DFT results

formula & space group & functional & remark & enthalpy of mixing ΔH$_{mix}$ from the P63/mmc end members MgMoN$_2$ and MgWN$_2$ [meV per atom] \\
\hline
Mg4Mo3WN8 & Imm2 & LDA & doubtful: it includes the strain energy of another functional's geometry & -1.709 \\